Simulation summary

DFT-r2SCAN predicts that monoclinic barium pyroborate in P21/c, monoclinic (at 300 K) has an intragranular κ_lat along the a axis (grain size 100 nm) of 1.4 W/m-K, a single-grain lattice thermal conductivity κl (b axis, 100 nm grain) of 1.2 W/m-K and a c-axis lattice thermal conductivity of a single 100 nm grain of 1.0 W/m-K.

DFT-r2SCAN gives orthorhombic CsBe4(BO3)3 in Pnma, orthorhombic (at 600 K) an intragranular κ_lat along the a axis (grain size 100 nm) of 2.6 W/m-K, a single-grain lattice thermal conductivity κl (b axis, 100 nm grain) of 2.4 W/m-K and a c-axis lattice thermal conductivity of a single 100 nm grain of 1.9 W/m-K.

DFT-r2SCAN gives CuAlGeS4 in I-4 (at 600 K) an intragranular κ_lat along the a axis (grain size 100 nm) of 2.5 W/m-K, a single-grain lattice thermal conductivity κl (b axis, 100 nm grain) of 2.5 W/m-K and a c-axis lattice thermal conductivity of a single 100 nm grain of 2.4 W/m-K.

r2SCAN+U gives monoclinic manganese(IV) selenite in P21/c, monoclinic (at 600 K) an intragranular κ_lat along the a axis (grain size 100 nm) of 5.7 W/m-K, a single-grain lattice thermal conductivity κl (b axis, 100 nm grain) of 2.5 W/m-K and a c-axis lattice thermal conductivity of a single 100 nm grain of 4.1 W/m-K.

r2SCAN+rVV10 predicts that tetragonal RbMgP in P4/nmm, tetragonal (at 300 K) has an intragranular κ_lat along the a axis (grain size 100 nm) of 3.7 W/m-K, a single-grain lattice thermal conductivity κl (b axis, 100 nm grain) of 3.7 W/m-K and a c-axis lattice thermal conductivity of a single 100 nm grain of 1.0 W/m-K.

DFT-r2SCAN predicts that bazirite (barium zirconium trisilicate) (at 300 K) has an intragranular κ_lat along the a axis (grain size 100 nm) of 1.7 W/m-K, a single-grain lattice thermal conductivity κl (b axis, 100 nm grain) of 1.7 W/m-K and a c-axis lattice thermal conductivity of a single 100 nm grain of 2.7 W/m-K.

DFT-r2SCAN gives urusovite CuAlO(AsO4) (at 600 K) an intragranular κ_lat along the a axis (grain size 100 nm) of 2.4 W/m-K, a single-grain lattice thermal conductivity κl (b axis, 100 nm grain) of 3.1 W/m-K and a c-axis lattice thermal conductivity of a single 100 nm grain of 2.1 W/m-K.

r2SCAN+rVV10 gives Cu2WS4 in P-42m (at 300 K) an intragranular κ_lat along the a axis (grain size 100 nm) of 6.3 W/m-K, a single-grain lattice thermal conductivity κl (b axis, 100 nm grain) of 6.3 W/m-K and a c-axis lattice thermal conductivity of a single 100 nm grain of 0.95 W/m-K.

DFT-r2SCAN predicts that Ag6SiO4(SO4) in I41/amd (at 300 K) has an intragranular κ_lat along the a axis (grain size 100 nm) of 1.1 W/m-K, a single-grain lattice thermal conductivity κl (b axis, 100 nm grain) of 1.1 W/m-K and a c-axis lattice thermal conductivity of a single 100 nm grain of 1.3 W/m-K.

DFT-r2SCAN gives rhombohedral strontium zincate in R-3m, rhombohedral (at 300 K) an intragranular κ_lat along the a axis (grain size 100 nm) of 6.1 W/m-K, a single-grain lattice thermal conductivity κl (b axis, 100 nm grain) of 6.1 W/m-K and a c-axis lattice thermal conductivity of a single 100 nm grain of 9.3 W/m-K.

DFT-r2SCAN gives monoclinic La2Cu2O5 in C2/m, monoclinic (at 600 K) an intragranular κ_lat along the a axis (grain size 100 nm) of 1.9 W/m-K, a single-grain lattice thermal conductivity κl (b axis, 100 nm grain) of 2.6 W/m-K and a c-axis lattice thermal conductivity of a single 100 nm grain of 2.0 W/m-K.

DFT-r2SCAN gives tetragonal LaIn(AsO4)2 in I-4, tetragonal (at 600 K) an intragranular κ_lat along the a axis (grain size 100 nm) of 1.4 W/m-K, a single-grain lattice thermal conductivity κl (b axis, 100 nm grain) of 1.4 W/m-K and a c-axis lattice thermal conductivity of a single 100 nm grain of 0.96 W/m-K.

r2SCAN+rVV10 predicts that GeSbP in Pm (at 300 K) has an intragranular κ_lat along the a axis (grain size 100 nm) of 3.7 W/m-K, a single-grain lattice thermal conductivity κl (b axis, 100 nm grain) of 10 W/m-K and a c-axis lattice thermal conductivity of a single 100 nm grain of 2.5 W/m-K.

DFT-r2SCAN gives YbAl2S4 in Cccm (at 300 K) an intragranular κ_lat along the a axis (grain size 100 nm) of 4.6 W/m-K, a single-grain lattice thermal conductivity κl (b axis, 100 nm grain) of 1.2 W/m-K and a c-axis lattice thermal conductivity of a single 100 nm grain of 1.1 W/m-K.

DFT-r2SCAN gives tetragonal NdZnAsO in P4/nmm, tetragonal (at 300 K) an intragranular κ_lat along the a axis (grain size 100 nm) of 5.7 W/m-K, a single-grain lattice thermal conductivity κl (b axis, 100 nm grain) of 5.7 W/m-K and a c-axis lattice thermal conductivity of a single 100 nm grain of 1.5 W/m-K.

r2SCAN+U predicts that triclinic Cu2FeAsO6 in P1, triclinic (at 600 K) has an intragranular κ_lat along the a axis (grain size 100 nm) of 3.0 W/m-K, a single-grain lattice thermal conductivity κl (b axis, 100 nm grain) of 2.9 W/m-K and a c-axis lattice thermal conductivity of a single 100 nm grain of 2.9 W/m-K.

r2SCAN+rVV10 predicts that CaSn4Te5 in Immm (at 300 K) has an intragranular κ_lat along the a axis (grain size 100 nm) of 1.0 W/m-K, a single-grain lattice thermal conductivity κl (b axis, 100 nm grain) of 1.7 W/m-K and a c-axis lattice thermal conductivity of a single 100 nm grain of 0.82 W/m-K.

r2SCAN+rVV10 gives tetragonal BeCdSn2As4 in I-42m, tetragonal (at 600 K) an intragranular κ_lat along the a axis (grain size 100 nm) of 3.5 W/m-K, a single-grain lattice thermal conductivity κl (b axis, 100 nm grain) of 3.5 W/m-K and a c-axis lattice thermal conductivity of a single 100 nm grain of 2.2 W/m-K.

r2SCAN+rVV10 gives orthorhombic BaTm2Se4 in Pnma, orthorhombic (at 300 K) an intragranular κ_lat along the a axis (grain size 100 nm) of 1.2 W/m-K, a single-grain lattice thermal conductivity κl (b axis, 100 nm grain) of 2.9 W/m-K and a c-axis lattice thermal conductivity of a single 100 nm grain of 1.3 W/m-K.

r2SCAN+rVV10 gives monoclinic Zn2Sn2As3P in C2, monoclinic (at 600 K) an intragranular κ_lat along the a axis (grain size 100 nm) of 3.9 W/m-K, a single-grain lattice thermal conductivity κl (b axis, 100 nm grain) of 3.9 W/m-K and a c-axis lattice thermal conductivity of a single 100 nm grain of 3.8 W/m-K.

r2SCAN+rVV10 gives K2PrBr5 in Pnma (at 300 K) an intragranular κ_lat along the a axis (grain size 100 nm) of 0.42 W/m-K, a single-grain lattice thermal conductivity κl (b axis, 100 nm grain) of 0.66 W/m-K and a c-axis lattice thermal conductivity of a single 100 nm grain of 0.45 W/m-K.

DFT-r2SCAN gives rhombohedral SrGeF in R-3m, rhombohedral (at 300 K) an intragranular κ_lat along the a axis (grain size 100 nm) of 4.8 W/m-K, a single-grain lattice thermal conductivity κl (b axis, 100 nm grain) of 4.8 W/m-K and a c-axis lattice thermal conductivity of a single 100 nm grain of 4.4 W/m-K.

DFT-r2SCAN gives CaTa2O6 in C2/m (at 600 K) an intragranular κ_lat along the a axis (grain size 100 nm) of 2.5 W/m-K, a single-grain lattice thermal conductivity κl (b axis, 100 nm grain) of 4.8 W/m-K and a c-axis lattice thermal conductivity of a single 100 nm grain of 1.9 W/m-K.

r2SCAN+rVV10 predicts that r-BN in R3m (at 300 K) has an intragranular κ_lat along the a axis (grain size 100 nm) of 160 W/m-K, a single-grain lattice thermal conductivity κl (b axis, 100 nm grain) of 160 W/m-K and a c-axis lattice thermal conductivity of a single 100 nm grain of 3.8 W/m-K.